Crystal  Space group  Case  Functional  Remark  ΔE_seg (site adjacent to the fault plane, nearest position, negative = segregation favored) [eV]
Au  Fm-3m  substitutional Se on the Au site at the maximum of the generalized stacking fault energy (GSFE) curve for 1/6[11-2] slip on the (111) plane  RPBE on r2SCAN geometries  not checked against measurements  -0.094